Computed values

Calculations on Al$_{3}$C$_{3}$Y (space group P6$_{3}$/mmc, hexagonal) with r2SCAN+D3 yield a crystal density of 3.95 g cm⁻³ and an energy above the lowest-energy combination of other phases of -112 meV/atom.

With r2SCAN, we obtain for LiTiO2 (space group I41/amd) a crystal density of 4.18 g cm⁻³, an energy above the lowest-energy combination of other phases of -16 meV/atom, a cohesive energy E$_{c}$ of 5.86 eV atom⁻¹ and a DOS at the Fermi level of 0.26 per eV per atom. Experiment gives LiTiO2 (Fm-3m) a density of 3.8 g/cm³ (powder, cubic, disordered Li and Ti).

Calculations on Li$_{6}$Mn$_{2}$O$_{5}$ (space group P$\bar{1}$, triclinic) with r2SCAN yield a crystal density of 2.98 g cm⁻³, an energy above the lowest-energy combination of other phases of 62 meV/atom and a cohesive energy E$_{c}$ of 4.23 eV atom⁻¹.

With r2SCAN+U, we obtain for norsethite-type BaC$_{2}$MnO$_{6}$ (space group R$\bar{3}$m, rhombohedral) a crystal density of 4.03 g cm⁻³ and an energy above the lowest-energy combination of other phases of 18 meV/atom.

With r2SCAN, we obtain for CaPbPt (space group Pnma, orthorhombic) a crystal density of 10.38 g cm⁻³, an energy above the lowest-energy combination of other phases of -38 meV/atom, a cohesive energy E$_{c}$ of 4.33 eV atom⁻¹ and a DOS at the Fermi level of 0.48 per eV per atom.

With r2SCAN+rVV10, we obtain for GaInSe$_{4}$Tl$_{2}$ (space group I$\bar{4}$2m, tetragonal) a crystal density of 7.02 g cm⁻³, an energy above the lowest-energy combination of other phases of 1 meV/atom and a cohesive energy E$_{c}$ of 3.32 eV atom⁻¹.

Calculations on Ca$_{2}$FP (space group P2$_{1}$/c, monoclinic) with r2SCAN yield a crystal density of 2.64 g cm⁻³, an energy above the lowest-energy combination of other phases of 10 meV/atom and a cohesive energy E$_{c}$ of 4.53 eV atom⁻¹.

With PBE, we obtain for MnRu$_{2}$V (space group Fm$\bar{3}$m, cubic) a crystal density of 9.45 g cm⁻³, an energy above the lowest-energy combination of other phases of -1 meV/atom, a cohesive energy E$_{c}$ of 5.84 eV atom⁻¹ and a DOS at the Fermi level of 0.76 per eV per atom.

Calculations on CeNiP (space group P6$_{3}$/mmc, hexagonal) with r2SCAN yield a crystal density of 7.08 g cm⁻³, a cohesive energy E$_{c}$ of 5.28 eV atom⁻¹ and a DOS at the Fermi level of 0.80 per eV per atom.

Calculations on CrWO4 (space group C2/m) with r2SCAN yield a crystal density of 7.95 g cm⁻³, an energy above the lowest-energy combination of other phases of -23 meV/atom and a cohesive energy E$_{c}$ of 6.15 eV atom⁻¹.

Calculations on BiPbPd$_{2}$ (space group Cmc2$_{1}$, orthorhombic) with r2SCAN yield a crystal density of 12.34 g cm⁻³, an energy above the lowest-energy combination of other phases of 14 meV/atom, a cohesive energy E$_{c}$ of 3.60 eV atom⁻¹ and a DOS at the Fermi level of 0.36 per eV per atom.

Calculations on AgInS$_{2}$ (space group I$\bar{4}$m2, tetragonal) with PBE yield a crystal density of 2.25 g cm⁻³, an energy above the lowest-energy combination of other phases of 250 meV/atom and a cohesive energy E$_{c}$ of 2.93 eV atom⁻¹. Measurements on AgInS2 (chalcopyrite, I-42d) find a density of 5 g/cm³ (low-temperature form).

With r2SCAN+rVV10, we obtain for BaBi$_{3}$Sr (space group Pnna, orthorhombic) a crystal density of 7.70 g cm⁻³, an energy above the lowest-energy combination of other phases of 7 meV/atom, a cohesive energy E$_{c}$ of 3.26 eV atom⁻¹ and a DOS at the Fermi level of 0.27 per eV per atom.

With PBE, we obtain for Lu$_{3}$Ni (space group Cmcm, orthorhombic) a crystal density of 10.00 g cm⁻³, a cohesive energy E$_{c}$ of 4.55 eV atom⁻¹ and a DOS at the Fermi level of 1.43 per eV per atom.

Calculations on BiInS$_{3}$ (space group Pnma, orthorhombic) with r2SCAN+rVV10 yield a crystal density of 5.63 g cm⁻³, an energy above the lowest-energy combination of other phases of 88 meV/atom and a cohesive energy E$_{c}$ of 3.42 eV atom⁻¹.

With r2SCAN+U+rVV10, we obtain for BrFeHO (space group C2/m, monoclinic) a crystal density of 4.31 g cm⁻³ and an energy above the lowest-energy combination of other phases of -46 meV/atom.

Calculations on GdNi$_{5}$ (space group F$\bar{4}$3m, cubic) with r2SCAN yield a crystal density of 9.45 g cm⁻³, an energy above the lowest-energy combination of other phases of 135 meV/atom, a cohesive energy E$_{c}$ of 4.69 eV atom⁻¹ and a DOS at the Fermi level of 1.20 per eV per atom. Measurements on GdNi5 (CaCu5 type, P6/mmm) find a density of 9.07 g/cm³ (X-ray density from lattice constants).

With PBE, we obtain for Sc4Zr3As3 (space group P63mc) a crystal density of 5.45 g cm⁻³, an energy above the lowest-energy combination of other phases of 51 meV/atom, a cohesive energy E$_{c}$ of 5.25 eV atom⁻¹ and a DOS at the Fermi level of 0.75 per eV per atom.

With r2SCAN, we obtain for Li$_{2}$Se$_{3}$Sn (space group Cc, monoclinic) a crystal density of 3.97 g cm⁻³, an energy above the lowest-energy combination of other phases of -14 meV/atom and a cohesive energy E$_{c}$ of 3.29 eV atom⁻¹. Experimentally, Li2Se3Sn (monoclinic) has a density of 4.078 g/cm³ (single crystal, calculated from X-ray cell).

With r2SCAN, we obtain for Hf2NiP2 (space group P63/mmc) a crystal density of 10.21 g cm⁻³, a cohesive energy E$_{c}$ of 6.12 eV atom⁻¹ and a DOS at the Fermi level of 0.14 per eV per atom.

Calculations on FeNbP (space group Pnma, orthorhombic) with PBE yield a crystal density of 7.79 g cm⁻³, an energy above the lowest-energy combination of other phases of -129 meV/atom, a cohesive energy E$_{c}$ of 6.04 eV atom⁻¹ and a DOS at the Fermi level of 0.29 per eV per atom.

Calculations on B$_{4}$Ir$_{5}$Y$_{2}$ (space group Cmmm, orthorhombic) with r2SCAN yield a crystal density of 12.78 g cm⁻³, an energy above the lowest-energy combination of other phases of 229 meV/atom, a cohesive energy E$_{c}$ of 6.84 eV atom⁻¹ and a DOS at the Fermi level of 0.33 per eV per atom.

Calculations on LaLu$_{2}$NaO$_{5}$ (space group Cm, monoclinic) with r2SCAN+rVV10 yield a crystal density of 7.31 g cm⁻³, an energy above the lowest-energy combination of other phases of 161 meV/atom and a cohesive energy E$_{c}$ of 6.56 eV atom⁻¹.

With r2SCAN, we obtain for As$_{2}$Fe$_{4}$Nb (space group P4$_{2}$/mnm, tetragonal) a crystal density of 8.20 g cm⁻³, a cohesive energy E$_{c}$ of 4.51 eV atom⁻¹ and a DOS at the Fermi level of 0.702 per eV per atom.

With r2SCAN+rVV10, we obtain for PbSe$_{2}$Ta (space group P$\bar{6}$m2, hexagonal) a crystal density of 9.41 g cm⁻³, an energy above the lowest-energy combination of other phases of -29 meV/atom, a cohesive energy E$_{c}$ of 4.98 eV atom⁻¹ and a DOS at the Fermi level of 0.43 per eV per atom.

Calculations on BaN$_{2}$O$_{3}$P$_{2}$ (space group Pmn2$_{1}$, orthorhombic) with r2SCAN yield a crystal density of 3.88 g cm⁻³, an energy above the lowest-energy combination of other phases of 29 meV/atom and a cohesive energy E$_{c}$ of 5.40 eV atom⁻¹.

With rev-vdW-DF2, we obtain for PbFCl-type CaBrF (space group P4/nmm) a crystal density of 3.84 g cm⁻³ and an energy above the lowest-energy combination of other phases of -28 meV/atom.

Calculations on γ-Li$_{3}$PS$_{4}$ with r2SCAN yield a crystal density of 1.90 g cm⁻³, an energy above the lowest-energy combination of other phases of -27 meV/atom and a cohesive energy E$_{c}$ of 3.57 eV atom⁻¹.

With r2SCAN+rVV10, we obtain for ScPaF8 (space group P-42c) a crystal density of 6.06 g cm⁻³, an energy above the lowest-energy combination of other phases of -25 meV/atom and a cohesive energy E$_{c}$ of 5.95 eV atom⁻¹.

With PBE, we obtain for Co$_{3}$Sb$_{2}$Sc$_{2}$ (space group R3m, rhombohedral) a crystal density of 7.36 g cm⁻³, an energy above the lowest-energy combination of other phases of 9 meV/atom, a cohesive energy E$_{c}$ of 4.63 eV atom⁻¹ and a DOS at the Fermi level of 0.55 per eV per atom.

With r2SCAN+U+rVV10, we obtain for Cl$_{8}$FeOs (space group P2/c, monoclinic) a crystal density of 3.65 g cm⁻³ and an energy above the lowest-energy combination of other phases of 47 meV/atom.

Calculations on Hg$_{8}$MnO (space group C2/m, monoclinic) with PBEsol yield a crystal density of 13.11 g cm⁻³ and a DOS at the Fermi level of 0.26 per eV per atom.